First-principles data

* CsSe₄S₅ (P1̄): r2SCAN+rVV10 modulus of rigidity (G) 4 GPa, elastic modulus 11 GPa
* SrBiAlTiO₆ (R3), Li interstitial: the study of a defect (r2SCAN, against HSE06's band edges, with one trapped carrier's self-interaction removed) defect formation energy for a midgap Fermi level, minimized over the allowed atomic chemical potentials 1.76 eV, E_f(Li_i) at E_F = E_VBM + E_g/2 with μ_Li at its elemental value -0.67 eV
* Na₂LiCaCuMo₃O₁₂ (Ibca): r²SCAN density 4.11 g/cm^3, decomposition energy ΔE_d (compound minus competing phases) 59 meV/atom, cohesive energy of the solid 5.23 eV per atom
* Sc₂AsS (P6₃/mmc): r²SCAN density 4.24 g/cm^3, decomposition energy ΔE_d (compound minus competing phases) 37 meV/atom, cohesive energy of the solid 5.31 eV per atom, D(E_F) 0.55 per eV per atom
* MgMoB4 (Immm), (112) surface: PET-MAD, on structures that it relaxed and DFT didn't (remark: on (112), with the saddle 0.20 eV below the gas) E_a(N₂(g) dissociative adsorption, MLIP//MLIP) 0.00 eV
* RhSb₂(100) slab (P2₁/c), sites: 1: RPA, on RPBE's structures O adsorption energy (RPA) 1.07 eV, OH adsorption energy (RPA) 0.13 eV, adsorption energy difference (O minus OH) in the random phase approximation 0.94 eV
* Ru5Si (P-62m), compare: mixture: PBEsol against the same mixture relaxed again PBEsol decomposition energy ΔE_decomp (compound minus competing-phase mixture) 185 meV/atom
* Ru₂GaP(101̄) slab (P2₁): r2SCAN+rVV10 workfunction 5.02 eV
* Ca3BiBO3 (P63/mmc): HSE06 calculated minimum direct band gap 2.56 eV
* TlInUS₃ (Cmcm): r2SCAN+rVV10 (remark: the magnetic order is undecided) magnetic moment 0.00 μ_B/atom
* GeSeS (P42/nmc): r2SCAN+D4 average volume per atom 25.0 Å^3/atom
* Li₁₂HgCd₅S₁₂ (P4̄2m): r2SCAN+rVV10 magnetic moment 0.00 μ_B/atom
* MgPdBr₆ (P3̄1c), start: r²SCAN: G0W0@r2SCAN lowest direct E_g^QP (G0W0 from r2SCAN) 2.65 eV, minimum direct gap minus fundamental gap from G0W0 on top of r2SCAN 0.05 eV
* GdAg11GaAs3Se16 (Cm): r2SCAN+rVV10 (remark: the magnetic order is undecided) magnetic moment 0.22 μ_B/atom
* Ba₃V₆O₁₇(O₂) (P1): r²SCAN heat of formation -2.70 eV per atom
* hexagonal GdInO₃: r²SCAN modulus of rigidity (G) 62 GPa, elastic modulus 163 GPa
* Ni4FeO5 (I4/m): r2SCAN+U η_OER 0.86 V, reaction free energy of the OH* → O* step 2.09 eV, ΔG_OH* 0.39 eV
* CdZnO(OH)F (R3̄m): HSE06+D3 calculated band-gap energy 3.08 eV
* Zr₂SnGeSbTe (P4mm): r²SCAN calculated band-gap energy 0.00 eV
* LuY4Co4Al3 (Cmcm): r²SCAN calculated band-gap energy 0.00 eV
* Ba6RuTe2 (Fm-3m): r2SCAN+rVV10 density 5.62 g/cm^3, cohesive energy of the solid 3.47 eV per atom, D(E_F) 0.791 per eV per atom
* Tl₃GaTe₄ (I4̄2m), start: HSE06: GW (G0W0@HSE06) calculated band-gap energy 0.59 eV
* GaTeI (Pnma): r2SCAN+rVV10 modulus of rigidity (G) 11 GPa, elastic modulus 28 GPa
* Li₂AuSc₂O₄Cl (R3̄m): HSE06 calculated minimum direct band gap 3.24 eV, calculated band gap including spin-orbit coupling 2.98 eV